monoclinic scandium tantalate [P21], +1.5% biaxial strain in the (100) plane / DFT-LDA / conduction-band effective mass 1.71 m0
B6N5P [Amm2] / r2SCAN meta-GGA / conduction-band effective mass 0.46 m0
monoclinic OsSbSe [P21/c], +1.6% biaxial strain in the (001) plane / PW91 (remark: doubtful) / conduction-band effective mass 0.61 m0
orthorhombic Ga3AlP4 [Amm2], at 3 GPa / DFT-LDA (remark: doubtful) / conduction-band effective mass 0.42 m0
tetragonal GeLaYO4 [I4mm] / DFT (PBE) (remark: doubtful) / conduction-band effective mass 0.70 m0
orthorhombic BaSrHfSnO6 [Pmmm] / DFT (PBEsol) / conduction-band effective mass 0.34 m0
gallium(II) telluride, atomically thin sheet / WC / conduction-band effective mass 0.29 m0
CdZnTe2 [P3m1], -3% uniaxial strain along [11-20] / rev-vdW-DF2 / conduction-band effective mass 0.05 m0
YLuTa2O8 [P2], +2.4% biaxial strain in the (010) plane / r2SCAN meta-GGA / conduction-band effective mass 1.91 m0
K2TaSbO6 [P4/mmm] / DFT (PBE) / conduction-band effective mass 0.21 m0
Ba3HfZr2O9 [Cmmm] / r2SCAN meta-GGA / conduction-band effective mass 0.52 m0
orthorhombic TiWO5 [Pmc21] / r2SCAN meta-GGA / conduction-band effective mass 1.00 m0
trigonal GeTi3O8 [P312] / DFT (PBEsol) / conduction-band effective mass 1.47 m0
trigonal ScBN2 [P3m1] / DFT (PBE) (remark: doubtful) / conduction-band effective mass 0.92 m0
orthorhombic In2Ga2SeTe3 [Fmm2], +3% biaxial strain in the (100) plane, other dimensions held / RPBE / conduction-band effective mass 0.21 m0
rhombohedral SnGeSb4S8 [R-3m] / r2SCAN meta-GGA / conduction-band effective mass 0.25 m0
MgZnO2 [P3m1], +0.75% uniaxial strain along [0001] / PBE+D3 / conduction-band effective mass 0.27 m0
rhombohedral aluminium carbide, +3% biaxial strain in the (0001) plane / r2SCAN meta-GGA / conduction-band effective mass 0.32 m0
CdGaS2Cl [P2/m] / DFT-LDA / conduction-band effective mass 0.21 m0
monoclinic Sc2InAl3Cd3O12 [Cm] / r2SCAN meta-GGA / conduction-band effective mass 0.41 m0
cubic K2RbBiCl6 [Fm-3m] / DFT-LDA / conduction-band effective mass 0.61 m0
zinc-blende GaAs [F-43m] / WC / conduction-band effective mass 0.02 m0 [experiment: electron mass = 0.068 m_e (zincblende)]
Pb3CdS4 [R-3m], +3% biaxial strain in the (0001) plane, other dimensions held / DFT (PBE) / conduction-band effective mass 0.19 m0
GeSi4C5 [R3m], on the lattice of SnSi4C5 / DFT (PBE) / conduction-band effective mass 0.39 m0
tetragonal AuLi2AsO4 [P-42m] / DFT (PBE) / conduction-band effective mass 0.36 m0
hexagonal InGaS2 [P63mc], +3% biaxial strain in the (0001) plane, other dimensions held / DFT-LDA / conduction-band effective mass 0.13 m0
InGa3O6 [R3], +2% biaxial strain in the (0001) plane / DFT-LDA / conduction-band effective mass 0.20 m0
orthorhombic AlB5N6 [Amm2] / DFT-LDA / conduction-band effective mass 0.62 m0
CSn3O8 [R3m] / r2SCAN meta-GGA / conduction-band effective mass 0.37 m0
Al2TaSbO8 [P2] / r2SCAN meta-GGA / conduction-band effective mass 0.81 m0
Ba3HfTi2O9 [P4mm], -2% uniaxial strain along [001] / r2SCAN+rVV10 / conduction-band effective mass 0.70 m0
orthorhombic Ge3Si11 [Imm2], at 6 GPa / GFN1-xTB (tight binding) (remark: doubtful: the gap is so narrow that the bands may be inverted) / conduction-band effective mass 0.43 m0